Calculated properties

La3Pt2NiIn3 [P-62m, No. 189]; r2SCAN+rVV10; density of states within about 0.2 eV of the Fermi level: 0.768 states/eV per atom
Au5Ag2 [C2/c, No. 15], (110) facet, d_slab = 9.3 Å; BLYP; density of states within about 0.2 eV of the Fermi level: 0.278 states/eV per atom
Rb4Hg2O [C2/m, No. 12], (010) facet, d_slab = 10.6 Å; hybrid DFT (HSE06); density of states within about 0.2 eV of the Fermi level: 0.459 states/eV per atom
V4Pd [Fmmm, No. 69], (010) facet, d_slab = 4.2 Å; DFT (PBEsol); density of states within about 0.2 eV of the Fermi level: 1.185 states/eV per atom
Ca3Mg3In2Ga [P-62m, No. 189], (10-10) facet, d_slab = 6.9 Å; DFT (PBEsol) (remark: doubtful); density of states within about 0.2 eV of the Fermi level: 0.851 states/eV per atom
LaCo2Zn5 [Immm, No. 71], (010) facet, d_slab = 3.6 Å; DFT (LDA) (remark: doubtful); density of states within about 0.2 eV of the Fermi level: 0.663 states/eV per atom
Sc2CoSi2 [C2/m, No. 12], (010) facet, d_slab = 7.8 Å; DFT (PBEsol); density of states within about 0.2 eV of the Fermi level: 0.958 states/eV per atom
FeCo3Ni8 [P-31m], (10-10) surface, 7.4 Å film; GAM; density of states within about 0.2 eV of the Fermi level: 1.389 states/eV per atom; spin polarisation near the Fermi level: -79.40 %; largest spin moment on one atom: 2.971 μB
MnRuNiGa [F-43m, No. 216]; OFR2; density of states within about 0.2 eV of the Fermi level: 0.456 states/eV per atom; mean Fermi velocity: 1.813 10⁵ m/s; spin polarisation near the Fermi level: 85.14 %; largest spin moment on one atom: 3.272 μB
TaPd2Cu [P4/mmm], (110) surface, 8.0 Å film; hybrid DFT (HSE06) (remark: doubtful); density of states within about 0.2 eV of the Fermi level: 0.555 states/eV per atom
Sc5Ir4Pd [P4/mmm, No. 123], (110) facet, d_slab = 8.9 Å; DFT (PBEsol) (remark: doubtful); density of states within about 0.2 eV of the Fermi level: 0.606 states/eV per atom
LaHfNbN3 [P21/m, No. 11], (100) facet, d_slab = 16.7 Å; DFT (PBEsol); density of states within about 0.2 eV of the Fermi level: 0.385 states/eV per atom
Ti2Nb3Ru5 [C2/m, No. 12], (100) facet, d_slab = 6.5 Å; DFT (PBEsol); density of states within about 0.2 eV of the Fermi level: 1.012 states/eV per atom
Ru4RhNi [P3m1, No. 156], (11-20) facet, d_slab = 6.7 Å; DFT (PBEsol); density of states within about 0.2 eV of the Fermi level: 1.456 states/eV per atom
BaPdCuSb2 [P4/nmm, No. 129], (100) facet, d_slab = 4.7 Å; DFT (LDA) (remark: doubtful); density of states within about 0.2 eV of the Fermi level: 0.440 states/eV per atom
cobalt ditelluride [C2/m, No. 12], (110) facet, d_slab = 10.0 Å; hybrid DFT (HSE06); density of states within about 0.2 eV of the Fermi level: 0.267 states/eV per atom